formula; space group; system; method; remark; result; observed
wurtzite beryllium telluride; P63mc; -0.75% biaxial strain in the (0001) plane; r2SCAN meta-GGA; -; mean electronic relative permittivity 6.920; unstrained BeTe (zinc blende, F-43m): electronic permittivity 7 (298 K, infrared reflection)
tetragonal ZrOS; P4/nmm; +2% biaxial strain in the (001) plane; DFT-LDA; doubtful; "mean electronic relative permittivity 10.51; long-wavelength refractive index (mean over directions) 3.242"; -
ordered Cd0.5Zn0.5S; P3m1; -; GGA-PBEsol; doubtful; "mean electronic relative permittivity 6.248; long-wavelength refractive index (mean over directions) 2.500"; -
sphalerite zinc monoselenide; -; -; GGA-PBEsol; doubtful; mean electronic relative permittivity 7.425; electronic permittivity 5.9 (cubic)